Simulation summary

- WMoSe<sub>2</sub>Te<sub>2</sub> in Imm2, +1% uniaxial strain along [001]: PBE+D3(BJ) d<sub>max</sub> from W to its first coordination shell 2.727 Å, mean ε<sub>trans</sub> -0.171 %
- W<sub>2</sub>MoO<sub>9</sub> in Cmmm: DFT (PBEsol) d<sub>max</sub> from W to its first coordination shell 1.904 Å
- WMo<sub>3</sub>Te<sub>8</sub> in Pm, -2% biaxial strain in the (001) plane: PBE+D3(BJ) d<sub>max</sub> from W to its first coordination shell 2.811 Å, strain along the (001) plane normal 3.156 %
- WMoS<sub>2</sub>Se<sub>2</sub> in Pm, +1.5% uniaxial strain along [100]: PBE+D3(BJ) d<sub>max</sub> from W to its first coordination shell 2.537 Å, mean ε<sub>trans</sub> -0.319 %
- WMo<sub>3</sub>S<sub>8</sub> in Cm, -2% uniaxial strain along [010]: PBE+D3(BJ) d<sub>max</sub> from W to its first coordination shell 2.406 Å, mean ε<sub>trans</sub> 0.424 %
- HfWO5 in Pmn21, -1.5% uniaxial strain along [100]: DFT (PBEsol) d<sub>max</sub> from W to its first coordination shell 2.127 Å, mean ε<sub>trans</sub> 0.427 %
- MgZnW<sub>2</sub>O<sub>8</sub> in P2, +3% biaxial strain in the (001) plane: DFT (PBE) d<sub>max</sub> from W to its first coordination shell 2.187 Å, strain along the (001) plane normal -2.008 %
- Nb<sub>3</sub>W<sub>4</sub>Mo in Cmm2, +1% biaxial strain in the (001) plane: DFT (PBE) d<sub>max</sub> from W to its first coordination shell 3.244 Å, strain along the (001) plane normal -0.966 %
- MoWTe<sub>4</sub> in C2/m, +1.2% uniaxial strain along [010]: rev-vdW-DF2 d<sub>max</sub> from W to its first coordination shell 2.742 Å, mean ε<sub>trans</sub> -0.248 %
- WTiO<sub>4</sub> in Pmmm, -1.5% biaxial strain in the (100) plane: r2SCAN meta-GGA d<sub>max</sub> from W to its first coordination shell 2.021 Å, strain along the (100) plane normal 1.541 %
- NbWCN in Pmma, -3% biaxial strain in the (001) plane: r2SCAN meta-GGA d<sub>max</sub> from W to its first coordination shell 2.183 Å, strain along the (001) plane normal 1.865 %
- Ta2WMo2 in Fmmm, +1.5% biaxial strain in the (001) plane: DFT (PBEsol) d<sub>max</sub> from W to its first coordination shell 2.823 Å, strain along the (001) plane normal -1.422 %
- WMo2ReS8 in Pmm2, -0.75% uniaxial strain along [001]: PBE+D3(BJ) d<sub>max</sub> from W to its first coordination shell 2.403 Å, mean ε<sub>trans</sub> 0.137 %
- W<sub>3</sub>MoSe<sub>8</sub> in Imm2, +1% biaxial strain in the (010) plane: PBE+D3(BJ) d<sub>max</sub> from W to its first coordination shell 2.542 Å, strain along the (010) plane normal -0.382 %
- W<sub>2</sub>Mo in Fmmm: DFT (PBE) d<sub>max</sub> from W to its first coordination shell 2.757 Å
- W<sub>5</sub>Co in Cmmm, at 5 GPa: DFT (PBEsol) d<sub>max</sub> from W to its first coordination shell 3.152 Å, ΔV/V -1.604 %
- Hf<sub>2</sub>WVO<sub>8</sub> in C2/m, -2% biaxial strain in the (001) plane: DFT (PBE) d<sub>max</sub> from W to its first coordination shell 1.999 Å, strain along the (001) plane normal 2.424 %
- Al2WMo in C2/m, +1% biaxial strain in the (001) plane: r2SCAN meta-GGA d<sub>max</sub> from W to its first coordination shell 3.255 Å, strain along the (001) plane normal -0.612 %
- TiWO<sub>5</sub> in Pmn2<sub>1</sub>, +0.5% biaxial strain in the (001) plane: DFT (PBE) d<sub>max</sub> from W to its first coordination shell 2.204 Å, strain along the (001) plane normal -0.408 %
- NbWMoS6 in Cm, +1% biaxial strain in the (100) plane: PBE+D3(BJ) d<sub>max</sub> from W to its first coordination shell 2.422 Å, strain along the (100) plane normal -0.848 %
- WMo7N8 in Cm, at 3 GPa: DFT (PBE) d<sub>max</sub> from W to its first coordination shell 2.175 Å, ΔV/V -0.889 %
- W<sub>6</sub>Mo in Fmmm, +2% biaxial strain in the (010) plane: DFT (PBEsol) d<sub>max</sub> from W to its first coordination shell 2.790 Å, strain along the (010) plane normal -1.697 %
- Ti<sub>2</sub>WMoSi<sub>4</sub> in Pmm2, -3% biaxial strain in the (001) plane: DFT (PBEsol) d<sub>max</sub> from W to its first coordination shell 2.958 Å, strain along the (001) plane normal 4.498 %
- TaWAs<sub>2</sub> in Pmm2, -2.4% biaxial strain in the (100) plane: r2SCAN meta-GGA d<sub>max</sub> from W to its first coordination shell 2.551 Å, strain along the (100) plane normal 2.287 %
- HfZrW<sub>2</sub>P<sub>4</sub> in Pmm2, -1.5% biaxial strain in the (010) plane: r2SCAN meta-GGA d<sub>max</sub> from W to its first coordination shell 2.531 Å, strain along the (010) plane normal 1.273 %
- W2GeSi3 in Amm2, -1% uniaxial strain along [100]: DFT (PBE) d<sub>max</sub> from W to its first coordination shell 2.734 Å, mean ε<sub>trans</sub> 0.150 %
- W<sub>3</sub>MoS<sub>2</sub>Te<sub>6</sub> in Pm, -3.6% uniaxial strain along [100]: r2SCAN+D3(BJ) d<sub>max</sub> from W to its first coordination shell 2.811 Å, mean ε<sub>trans</sub> 1.263 %
- ZrWGe4 in P2, +1% biaxial strain in the (001) plane: DFT (PBE) d<sub>max</sub> from W to its first coordination shell 2.954 Å, strain along the (001) plane normal -0.490 %
- WMo in Amm2: DFT (PBEsol) d<sub>max</sub> from W to its first coordination shell 2.726 Å
- WTeMo<sub>2</sub>O<sub>12</sub> in Cm, -1% biaxial strain in the (001) plane: DFT (PBEsol) d<sub>max</sub> from W to its first coordination shell 2.118 Å, strain along the (001) plane normal 0.600 %
- WTiSi<sub>2</sub> in Pmc2<sub>1</sub>: r2SCAN meta-GGA d<sub>max</sub> from W to its first coordination shell 2.601 Å
- W3MoS8 in Imm2, -1% uniaxial strain along [100]: PBE+D3(BJ) d<sub>max</sub> from W to its first coordination shell 2.410 Å, mean ε<sub>trans</sub> 0.168 %